{"formula": "Mg₂SiSe₆S", "case": "two-dimensional crystal, under an in-plane biaxial strain of -1.5%", "xc": "PW91", "remark": "doubtful: the cells may differ in a second way, such as a distortion that only some of them made, so their differences needn't come from the stated change", "ionization energy [eV]": 6.0}
{"formula": "PtZrSSe₃", "case": "two-dimensional crystal, under an in-plane biaxial strain of -0.75%", "xc": "PBEsol", "remark": "doubtful", "ionization energy [eV]": 5.3}